Simulation summary

the cubic Co₄MnTa(111) surface (F-43m, #216) was studied in DFT (r2SCAN), where its specific surface energy equals 2.7 J/m2.

Within DFT (r2SCAN), rhombohedral Lu₄Sr₃O₉ (R32, #155) is found to have a modulus of rigidity (G) of 57 GPa and a Young modulus of 150 GPa.

Within DFT (r2SCAN), orthorhombic Li₂SiS₃ (Cmc2₁, #36) is found to have a formation energy of -1.2 eV/atom.

Within hybrid DFT (HSE06), Sc4Ge3 (I-43d) is found to have a phonon mean free path at 50% cumulative lattice thermal conductivity at 300 K (BTE, HSE06) of 31.0 nm and a relative contribution of four-phonon processes to the scattering of heat-carrying modes at 300 K, from the Boltzmann transport equation with HSE06 of 4.7 %.

InSnBr3 (R3c) was studied in hybrid DFT (HSE06), where its calculated VBM–CBM gap equals 3.3 eV.

trigonal Sn₂Sb₂Se₅ (P-3m1, #164) was studied in Boltzmann equation in r2SCAN+rVV10, where its average frequency-normalised phonon linewidth at 300 K (Boltzmann transport, r2SCAN) equals 12.83 %.

popovite (Cu₅O₁₀As₂) was studied in hybrid DFT (HSE06) (remark: with a line 94% as strong at 810 cm⁻¹), where its ν (strongest IR line, HSE06) equals 482 1/cm.

Within isotropic Eliashberg theory in r2SCAN, orthorhombic In₅AuBa₂ (Cmcm, #63) is found to have a Tc (isotropic Migdal–Eliashberg) of 0.2 K.

monoclinic Sc₅S₆ (C2/m, #12) was studied in DFT (PBEsol), where its net spin moment equals 0.0 Bohr magnetons per atom.

Within DFT (r2SCAN), Hf2TiO6 (P42/mnm) is found to have a mass per unit volume of 7.82 g/cc, an energy relative to competing phases of 50 meV atom⁻¹ and a cohesive energy of the solid of 7.42 eV/atom.

rhombohedral InHgAsSe (R3m, #160) was studied in DFT (r2SCAN) (remark: without scattering by electrons), where its lattice thermal conductivity along the a axis at 300 K from the Boltzmann transport equation with r2SCAN equals 1.91 W/m-K, its lattice thermal cond. κ_latt ∥ b (T = 300 K, r2SCAN, Boltzmann eq.) equals 1.91 W/m-K, its r2SCAN BTE lattice thermal conductivity along c at 300 K equals 1.17 W/m-K, its directionally averaged lattice thermal conductivity κl at 300 K for a monoisotopic composition (Peierls–Boltzmann equation, r2SCAN) equals 1.67 W/m-K and its r2SCAN Boltzmann-transport lattice thermal conductivity κl along the best-conducting direction at 300 K equals 1.91 W/m-K.

tetragonal MnLi₂F₆ (P4₂/mnm, #136) was studied in r2SCAN+U (remark: the magnetic order is undecided), where its maximum local magnetic moment equals 2.50 Bohr magnetons, its saturation magnetisation μ_0M_s equals 0.38 T and its E(lowest non-FM order) − E(FM) equals 0.0 meV per magnetic atom.

Within hybrid DFT (HSE06), triclinic Ga₂BaGeS₆ (P1, #1) is found to have a V/N of 24 Å^3/atom.

Within an independent-particle absorption spectrum (r2SCAN, shifted to HSE06's gap), LiSrAs (Pnma) is found to have a static birefringence Δn (IPA) of 0.036, a variation of the optical absorption onset with polarisation of 0.38 eV, a n(0) (IPA) of 2.75, an IPA optical dielectric constant of 7.58, a maximum theoretical power conversion efficiency (PCE) of a solar absorber layer 50 nm thick of 7.6 % and a calculated blueshift of the optical absorption onset from the electronic band gap of 0.51 eV.

Within r2SCAN+rVV10, orthorhombic NiNbP (Pnma, #62) is found to have a modulus of rigidity (G) of 108 GPa and a Young modulus of 282 GPa.

tetragonal GaZn₂AgSe₄ (I-42m, #121) was studied in HISS, where its band gap calculated with HISS equals 2.27 eV and its calculated smallest vertical gap relative to the band gap Eg, both from HISS equals 0.00 eV.